According to SevenNet-l3i5 (machine-learned potential), ordered Sc0.5Al0.5N (#156) (+1.6% (0001) biaxial strain) has an energy difference ΔE with respect to the unstrained lattice of 4.434 meV atom⁻¹ and an average in-plane stress (tensile positive) of 3.333 GPa.
According to Stillinger-Weber (force field), wurtzite GaN (-1.6% (11-20) biaxial strain) has an energy difference ΔE with respect to the unstrained lattice of 7.160 meV atom⁻¹ and an average in-plane stress (tensile positive) of -6.292 GPa.
According to PET-OMat-S (machine-learned potential), alpha-Hf (+1% (0001) biaxial strain) has an energy difference ΔE with respect to the unstrained lattice of 2.721 meV atom⁻¹ and an average in-plane stress (tensile positive) of 1.921 GPa.
At the rigid-ion Morse (force field) level, MgZn2O3 (P3m1) (+1.5% uniaxial strain along [0001]) shows an energy difference ΔE with respect to the unstrained lattice of 1.414 meV atom⁻¹ and an applied uniaxial stress (σ > 0 for tension) of 2.638 GPa.
At the optB86b-vdW level, rutile GeO2 (+1.5% (001) biaxial strain, out-of-plane dimension fixed) shows an energy difference ΔE with respect to the unstrained lattice of 5.216 meV atom⁻¹ and an average in-plane stress (tensile positive) of 6.091 GPa.
At the PBE+D3(BJ) level, ordered Cd0.5Zn0.5Se (#115) (-3% [001] uniaxial strain, lateral dimensions fixed) shows an energy difference ΔE with respect to the unstrained lattice of 5.756 meV atom⁻¹ and an applied uniaxial stress (σ > 0 for tension) of -2.320 GPa.
According to PET-OMat-S (machine-learned potential), Mg2Si (#225) (uniaxial strain ε = +3% along [001]) has an energy difference ΔE with respect to the unstrained lattice of 6.638 meV atom⁻¹ and an applied uniaxial stress (σ > 0 for tension) of 3.119 GPa.
According to DFT-PBEsol, layered LiCoO2 (R-3m) (-0.75% biaxial strain in the (0001) plane) has an energy difference ΔE with respect to the unstrained lattice of 1.367 meV atom⁻¹ and an average in-plane stress (tensile positive) of -3.296 GPa.
According to DFT-PBEsol, wurtzite CdS (+1% (0001) biaxial strain) has an energy difference ΔE with respect to the unstrained lattice of 1.207 meV atom⁻¹ and an average in-plane stress (tensile positive) of 0.942 GPa.
According to DFT-r2SCAN, face-centered cubic Al (+1.5% (001) biaxial strain, out-of-plane dimension fixed) (remark: doubtful: the k-mesh, or the interpolation on it, may be too coarse) has an energy difference ΔE with respect to the unstrained lattice of 5.053 meV atom⁻¹ and an average in-plane stress (tensile positive) of 3.221 GPa.
According to DFT (LDA), ScInN2 (P-4m2) (-2% biaxial strain in the (001) plane) has an energy difference ΔE with respect to the unstrained lattice of 5.301 meV atom⁻¹ and an average in-plane stress (tensile positive) of -3.002 GPa.
At the EAM (force field) level, ZrW2 (#227) (-0.5% (110) biaxial strain) shows an energy difference ΔE with respect to the unstrained lattice of 1.095 meV atom⁻¹ and an average in-plane stress (tensile positive) of -1.907 GPa.
At the LAK level, fluorite-type SrCl2 (#225) (+3% (001) biaxial strain, out-of-plane dimension fixed) shows an energy difference ΔE with respect to the unstrained lattice of 13.60 meV atom⁻¹ and an average in-plane stress (tensile positive) of 2.627 GPa.
At the MACE-MPA-0 (machine-learned potential) level, kotulskite (PdTe) (+1.5% (0001) biaxial strain, out-of-plane dimension fixed) shows an energy difference ΔE with respect to the unstrained lattice of 6.007 meV atom⁻¹ and an average in-plane stress (tensile positive) of 2.774 GPa.
At the PET-OMat-S (machine-learned potential) level, ZnSiN2 (#166) (-1% (11-20) biaxial strain) shows an energy difference ΔE with respect to the unstrained lattice of 2.654 meV atom⁻¹ and an average in-plane stress (tensile positive) of -5.112 GPa.
According to rigid-ion Morse (force field), ordered Mg0.5Zn0.5O (#166) (uniaxial strain ε = +0.8% along [1-100]) has an energy difference ΔE with respect to the unstrained lattice of 0.496 meV atom⁻¹ and an applied uniaxial stress (σ > 0 for tension) of 2.093 GPa.
According to DFT-PBEsol, BeZn2S2Se (#156) (+3% (0001) biaxial strain, out-of-plane dimension fixed) has an energy difference ΔE with respect to the unstrained lattice of 16.86 meV atom⁻¹ and an average in-plane stress (tensile positive) of 4.726 GPa.
According to rSCAN, B3 AlSb (uniaxial strain ε = +1.5% along [110]) has an energy difference ΔE with respect to the unstrained lattice of 1.711 meV atom⁻¹ and an applied uniaxial stress (σ > 0 for tension) of 1.236 GPa.
At the vdW-DF level, antifluorite Na2S (-1% (001) biaxial strain) shows an energy difference ΔE with respect to the unstrained lattice of 0.863 meV atom⁻¹ and an average in-plane stress (tensile positive) of -0.582 GPa.
According to DFT-PBE, ordered In0.5Ga0.5N (#115) (+2% (110) biaxial strain, out-of-plane dimension fixed) has an energy difference ΔE with respect to the unstrained lattice of 9.758 meV atom⁻¹ and an average in-plane stress (tensile positive) of 5.696 GPa.
At the DFT-r2SCAN level, SrHgO2 (R-3m) (+0.75% biaxial strain in the (0001) plane) shows an energy difference ΔE with respect to the unstrained lattice of 0.442 meV atom⁻¹ and an average in-plane stress (tensile positive) of 0.647 GPa.
At the MACE-MPA-0+D3(BJ) (machine-learned potential) level, Zn2STe (R3m) (+2.25% biaxial strain in the (0001) plane, other dimensions held) shows an energy difference ΔE with respect to the unstrained lattice of 9.314 meV atom⁻¹ and an average in-plane stress (tensile positive) of 2.659 GPa.
According to DFT (LDA), GaBAs2 (#115) (+2.4% (001) biaxial strain, out-of-plane dimension fixed) has an energy difference ΔE with respect to the unstrained lattice of 13.83 meV atom⁻¹ and an average in-plane stress (tensile positive) of 5.051 GPa.
At the PET-MAD-S 1.6 (machine-learned potential) level, RbN3 (#123) (+3% (100) biaxial strain) shows an energy difference ΔE with respect to the unstrained lattice of 5.990 meV atom⁻¹ and an average in-plane stress (tensile positive) of 1.532 GPa.